* bimolecular gas-phase addition step CH3OH + MoO2Cl2 → MoO(CH3O)(OH)Cl2: CCSD(T)//ωB97X-D3(BJ) (remark: not checked against measurements; its basis overbinds saddles with such heavy atoms, so the barrier is probably too low) 298 K activation enthalpy for the singlet channel measured from the separated-reactant asymptote 70.3 kJ/mol
* gas-phase reaction AlHI2 → AlI + HI: CCSD(T)//PBE0-D3(BJ) (remark: the same calculation in ωB97M-V missed its lab check on main-group barriers) single-step activation enthalpy at 298 K 242.7 kJ/mol
* gas-phase reaction TaO(OiPr)3 → Ta(O)H(OiPr)2 + Me2CO: CCSD(T)//PBE0-D3(BJ) (remark: not checked against measurements; the saddle lies below the separated products) single-step enthalpy barrier at 298 K 189.6 kJ/mol
* gas-phase reaction AlH2(NEtMe) → AlH + HNEtMe: ωB97M-V//PBE0-D3(BJ) (remark: not checked against measurements; the program warned about an electronic state) single-step enthalpy barrier at 298 K 285.3 kJ/mol, ΔG‡ (298 K, 1 bar), one step 286 kJ/mol, ΔG‡ (500 K, 1 bar), one step 287 kJ/mol, ΔG‡ (700 K, 1 bar), one step 288 kJ/mol
* oxidative addition Ni(CO)3(g) + SiH2Cl2(g) → Ni(SiH2Cl)Cl(CO)3(g): r²SCAN-D4//ωB97X-D3(BJ) (remark: the same calculation in ωB97M-V missed its lab check on activation energies) 298 K activation enthalpy for the singlet channel measured from the separated-reactant asymptote 92.5 kJ/mol
* gas-phase reaction La(NMe2)3 + H2O → La(NMe2)2(OH) + HNMe2: r²SCAN-D4//ωB97M-V (remark: not checked against measurements; the saddle lies below the separated products; the reactants first form a complex; a lower saddle may have been missed; the barrier from the reactants' complex may be much higher) ΔH‡ (298 K), one step, relative to separated reactants -79.4 kJ/mol
* gas-phase reaction GeCl3(NHiPr) → GeCl3(NH2) + propene: CCSD(T)//PBE0-D3(BJ) (remark: not checked against measurements) single-step enthalpy barrier at 298 K 288.2 kJ/mol
* gas-phase reaction Mo(MeCp)(CO)(NO) + Si(OH)(NH2)3 → MoH(OSi(NH2)3)(MeCp)(CO)(NO), second reactant: a molecular model of a silanol on nitride; surface modeled: silicon nitride: PW6B95-D3(BJ)//ωB97X-D3(BJ) (remark: not checked against measurements) 298 K activation enthalpy for the singlet channel measured from the separated-reactant asymptote -20.7 kJ/mol
* gas-phase silylation Ru(C2H5)Cp(CO)2 + SiH4 → Ru(C2H5)(SiH3)(CO)2 + CpH: PBE0-D3(BJ)//ωB97X-D3(BJ) (remark: not checked against measurements) 298 K activation enthalpy for the singlet channel measured from the separated-reactant asymptote 163.5 kJ/mol
* the gas-phase reaction Ta(NEt2)5 + H2O → Ta(NEt2)4(OH) + HNEt2: ωB97M-V//PBE0-D3(BJ) (remark: not checked against measurements; the reactants first form a complex; the barrier from the reactants' complex may be much higher) ΔH‡ (298 K), one step, relative to separated reactants -0.2 kJ/mol, single-step Gibbs energy of the transition state relative to separated reactants at 298 K and 1 bar 52 kJ/mol, single-step Gibbs energy of the transition state relative to separated reactants at 500 K and 1 bar 87 kJ/mol, single-step Gibbs energy of the transition state relative to separated reactants at 700 K and 1 bar 121 kJ/mol
* gas-phase reaction GaH2(hmds) → GaH + SiMe3(NHSiMe3), hmds: bis(trimethylsilyl)amido: ωB97M(2)//PBE0-D3(BJ) (remark: not checked against measurements) single-step enthalpy barrier at 298 K 246.5 kJ/mol
* gas-phase reaction SiMe(OMe)3 + NH3 → Si(NH2)(OMe)3 + CH4: ωB97M-V//PBE0-D3(BJ) (remark: not checked against measurements; the barrier from the reactants' complex may be much higher) ΔH‡ (298 K), one step, relative to separated reactants 204.7 kJ/mol, single-step Gibbs energy of the transition state relative to separated reactants at 298 K and 1 bar 257 kJ/mol, single-step Gibbs energy of the transition state relative to separated reactants at 500 K and 1 bar 291 kJ/mol, single-step Gibbs energy of the transition state relative to separated reactants at 700 K and 1 bar 323 kJ/mol
* the gas-phase protolysis SiHCl3 + H2O2 → SiHCl2OOH + HCl: ωB97M-V//ωB97X-D3(BJ) (remark: this method missed its lab check on activation energies) 298 K activation enthalpy for the singlet channel measured from the separated-reactant asymptote 79.4 kJ/mol
* gas-phase reaction Zr(MeCp)2Me(OMe) + NH3 → Zr(MeCp)Me(NH2)(OMe) + MeCpH: ωB97M(2)//PBE0-D3(BJ) (remark: not checked against measurements; the barrier from the reactants' complex may be much higher) ΔH‡ (298 K), one step, relative to separated reactants 150.5 kJ/mol
* gas-phase reaction SnH3(NHMe) → SnH4 + HN=CH2: ωB97M-V//PBE0-D3(BJ) (remark: not checked against measurements) single-step enthalpy barrier at 298 K 270.6 kJ/mol, ΔG‡ (298 K, 1 bar), one step 275 kJ/mol, ΔG‡ (500 K, 1 bar), one step 277 kJ/mol, ΔG‡ (700 K, 1 bar), one step 279 kJ/mol
* gas-phase reaction MoO2Cl2 + H2O → MoO2Cl(OH) + HCl: PBE0-D3(BJ) (remark: not checked against measurements; the barrier from the reactants' complex may be much higher) ΔH‡ (298 K), one step, relative to separated reactants 45.6 kJ/mol, Eyring activation entropy of one step at 298 K and 1 bar, with separated reactants as reference -141 J/(mol K)
* bimolecular gas-phase addition step SiH2Cl2 + WOF4 → W(SiH2ClO)ClF4: PW6B95-D3(BJ)//ωB97X-D3(BJ) (remark: not checked against measurements) 298 K activation enthalpy for the singlet channel measured from the separated-reactant asymptote 68.4 kJ/mol
* the gas-phase reaction Ge(OEt)4 + H2O → Ge(OH)(OEt)3 + EtOH: r²SCAN-D4//PBE0-D3(BJ) (remark: not checked against measurements; the barrier from the reactants' complex may be much higher) ΔH‡ (298 K), one step, relative to separated reactants 36.7 kJ/mol
* gas-phase formation of Zn(SiH3)Cl and SiH3Cl from ZnCl2 and Si2H6 by silylation: PBE0-D3(BJ)//ωB97X-D3(BJ) (remark: not checked against measurements) 298 K activation enthalpy for the singlet channel measured from the separated-reactant asymptote 104.2 kJ/mol
* gas-phase reaction Mg(OiPr)2 + H2O → Mg(OH)(OiPr) + iPrOH: CCSD(T)//PBE0-D3(BJ) (remark: not checked against measurements; the saddle lies below the separated products; the reactants first form a complex; the barrier from the reactants' complex may be much higher) ΔH‡ (298 K), one step, relative to separated reactants -79.7 kJ/mol
* gas-phase reaction CoCp2 + H2 → CoCpH + CpH: ωB97M(2)//PBE0-D3(BJ) (remark: not checked against measurements; the saddle lies below the separated products; a ground state's spin is unsure; the products need a change of spin; oxidative addition wasn't searched) ΔH‡ (298 K), one step, relative to separated reactants 165.8 kJ/mol
* gas-phase reaction SiMe3(NC4H8) + H2O → SiMe3(OH) + pyrrolidine, NC4H8: pyrrolidino: ωB97M(2)//PBE0-D3(BJ) (remark: not checked against measurements; the barrier from the reactants' complex may be much higher) ΔH‡ (298 K), one step, relative to separated reactants 79.4 kJ/mol
* gas-phase protolysis NiCp2 + HCOOH → Ni(HCOO)Cp + CpH: ωB97M-V//ωB97X-D3(BJ) (remark: this method missed its lab check on activation energies) ΔH‡ (298 K, triplet path, vs. separated reactants) 68.8 kJ/mol
* the gas-phase reaction Zr(OMe)4 → ZrH(OMe)3 + HCHO: ωB97M(2)//PBE0-D3(BJ) (remark: not checked against measurements; the saddle lies below the separated products) single-step enthalpy barrier at 298 K 230.6 kJ/mol
* the gas-phase reaction MoCl5 + Si(OCH3)(OSiH3)3 → Mo(OSi(OSiH3)3)Cl4 + CH3Cl, second reactant: a molecular model of a methoxy group; surface modeled: silica: PBE0-D3(BJ)//ωB97X-D3(BJ) (remark: not checked against measurements) enthalpy barrier at 298 K with respect to the free reactants on the doublet potential energy surface 149.0 kJ/mol
* gas-phase reaction Al(N(CH3)2)2(EtCp) → Al(cyclo[C(CHCH3)CHCHCHCH])(N(CH3)2) + HN(CH3)2: rev-vdW-DF2//PBE0-D3(BJ) (remark: the same calculation in ωB97M-V missed its lab check on main-group barriers; the saddle lies below the separated products) single-step activation enthalpy at 298 K 122.9 kJ/mol
* gas-phase reaction CH3CH(CH3)NC(CH3)NC(CH3)CH3 → CH3C(CH3)NC(CH3)NH + CH3CHCH2: r²SCAN+rVV10//PBE0-D3(BJ) (remark: the same calculation in ωB97M-V missed its lab check on main-group barriers) single-step activation enthalpy at 298 K 244.8 kJ/mol
* gas-phase reaction SiHCl3 → SiCl2 + HCl: r²SCAN+rVV10//PBE0-D3(BJ) (remark: the same calculation in ωB97M-V missed its lab check on main-group barriers) single-step activation enthalpy at 298 K 267.6 kJ/mol
* gas-phase reaction SiH3(SH) → SiH2 + H2S: r²SCAN-D4//PBE0-D3(BJ) (remark: not checked against measurements; the saddle lies below the separated products) single-step enthalpy barrier at 298 K 245.1 kJ/mol
* the gas-phase ligand exchange NbCl5 + SiH(CH3)3 → NbHCl4 + SiCl(CH3)3: ωB97M-V//ωB97X-D3(BJ) (remark: not checked against measurements) 298 K activation enthalpy for the singlet channel measured from the separated-reactant asymptote 37.7 kJ/mol
* gas-phase reaction Co(acac)2 + H2 → CoH(acac) + Hacac, acac: acetylacetonato: PBE0-D3(BJ) (remark: not checked against measurements; the saddle lies below the separated products; oxidative addition wasn't searched) ΔH‡ (298 K), one step, relative to separated reactants 114.5 kJ/mol, Eyring activation entropy of one step at 298 K and 1 bar, with separated reactants as reference -92 J/(mol K)
* gas-phase reaction Pt(acac)2 → Pt(acac)(CH3) + CH3C(O)CHCO, acac: acetylacetonate: ωB97M-V//PBE0-D3(BJ) (remark: this method missed its lab check on main-group barriers; the saddle lies below the separated products; a bond opens before this saddle, over an unknown barrier) single-step activation enthalpy at 298 K 190.5 kJ/mol